Simulation summary

[DFT (PBEsol)] kalsilite (KAlSiO4) (P63), under biaxial strain of -1% in the (11-20) plane: mean electron effective mass = 0.48 electron masses
[DFT (PBE)] HfGeSiO6 (P2): mean electron effective mass = 0.66 electron masses
[DFT (PBEsol)] SiO2 (silicon(IV) oxide) (P1), under biaxial strain of -0.5% in the (001) plane: mean electron effective mass = 0.58 electron masses [experimental value: SiO2 (amorphous): electron mass 0.5 m_e (film, tunnelling effective mass, thermally grown thin oxide, Fowler-Nordheim tunnelling)]
[DFT (PBEsol)] SrPbZrTiO6 (P4mm) (remark: doubtful): mean electron effective mass = 0.75 electron masses
[DFT (PBEsol)] ordered Mg0.5Zn0.5O (R-3m): mean electron effective mass = 0.26 electron masses
[r²SCAN+D3(BJ)] Mg6ZnS7 (R-3m), -2% uniaxial strain along [0001] (remark: doubtful: the result may have an error that comes from the set-up or the analysis): mean electron effective mass = 0.43 electron masses
[DFT (PBEsol)] InGa2N3 (indium gallium nitride) (Cm), under biaxial strain of -1.5% in the (001) plane: mean electron effective mass = 0.10 electron masses
[DFT (PBEsol)] Cd3Zn2S3Se2 (Cm), +3.38% shear, axes [001] and [010]: mean electron effective mass = 0.10 electron masses
[DFT (PBEsol)] Sr3ZrTi2O9 (strontium zirconium titanium oxide) (P4/mmm), under biaxial strain of +2% in the (110) plane: mean electron effective mass = 0.62 electron masses
[DFT (r2SCAN)] YInAlN3 (yttrium indium aluminum nitride) (P3m1), -3% (0001) biaxial strain, out-of-plane dimension fixed: mean electron effective mass = 0.47 electron masses
[PW91] Sr2TiSnO6 (Pmm2), at 7.5 GPa: mean electron effective mass = 0.74 electron masses
[DFT (PBE)] BaSrHfTiO6 (Pmmm): mean electron effective mass = 0.67 electron masses
[DFT (PBEsol)] ordered Sn0.25Si0.75O2 (P3), under biaxial strain of +1.5% in the (0001) plane: mean electron effective mass = 0.76 electron masses
[DFT-LDA] wurtzite boron monoarsenide: mean electron effective mass = 0.32 electron masses
[DFT (PBEsol)] GeSi2N4 (Pm), -3.6% (100) biaxial strain, out-of-plane dimension fixed: mean electron effective mass = 0.82 electron masses
[PBE+D3] CaSrF2I2 (R-3m): mean electron effective mass = 0.79 electron masses